Compound & Case & Functional & Remark & Result \\
\hline
interstitial O near the interface of SiO₂ with the ±c faces of 4H-SiC & d = 4.9 Å into 4H-SiC, interface 2, 4H-SiC (0001̄) (C face)/SiO₂, q = +2: bonded to 1 C + 2 Si, q = -2: bonded to 3 Si & DFT-HSE06 & one site in one model & net spin moment (charge state +1) 1 μB; length of the O atom's shortest bond, to C (charge state +1) 1.378 Å; intrinsic atomic orbital (IAO) charge of the O atom (charge state +1) -0.55 e; largest Hirshfeld spin of one atom, on C (charge state +1) 0.53 μB \\
O-on-As defect near the interface of Al₂O₃ on an As-terminated In₀.₅Ga₀.₅As(001) substrate & 4.4 Å deep in In₀.₅Ga₀.₅As, measured from interface 1 (upper As-terminated (001) face of In₀.₅Ga₀.₅As against Al₂O₃), 2 Ga + 2 In neighbours & DFT-HSE06 & one site in one model & net spin moment (charge state -1) 0.00 μB; length of the O atom's shortest bond, to Ga (charge state -1) 1.927 Å; intrinsic atomic orbital (IAO) charge of the O atom (charge state -1) -0.76 e \\